Simulation summary

double perovskite TaAlSr2O6, Cu substituting for Ta, 25% Cu / TM / theoretical largest energy gap near the Fermi level: 3.396 eV / theoretical energy of the lowest unoccupied state relative to the highest occupied state: 0.112 eV
tetragonal Au2Nb3 in I4/mmm, Ca substituting for Au, 1 in 10 / TM / density of states within about 0.4 eV of the Fermi energy: 0.670 states/eV per atom
InAl5P2As4 in P1, neutral Al-on-As antisite (site 1 of 4), 24-atom cell, from the pure elements / HSE06 hybrid DFT (remark: doubtful: it includes the strain energy of another functional's geometry) / E_f: 4.16 eV
tetragonal SnAg6Sb in P4/mmm, neutral Sb vacancy, 32-atom cell / HSE06 hybrid DFT / density of states within about 0.4 eV of the Fermi energy: 0.249 states/eV per atom
YGaF6 in Fm-3m, (001) surface, 16.2 Å film / r2SCAN meta-GGA / theoretical direct gap E_g,dir: 5.971 eV
orthorhombic PtRhGe2 in Pmn2_1, Ag substituting for Rh, 1 in 8 / r2SCAN meta-GGA / density of states within about 0.4 eV of the Fermi energy: 0.252 states/eV per atom
tetragonal GaPtIrMn in I-4m2, Al substituting for Ga, 1 in 8 / r2SCAN meta-GGA / density of states within about 0.4 eV of the Fermi energy: 0.235 states/eV per atom / spin polarization P close to the Fermi level: 1.28 % / net spin magnetisation per cell: 0.105 μB / maximum site-projected spin moment: 3.976 μB
(110) tetragonal ZnPt4Sc5 surface in P4/mmm, 9.4 Å film / r2SCAN+rVV10 / density of states within about 0.2 eV of the Fermi energy: 0.602 states/eV per atom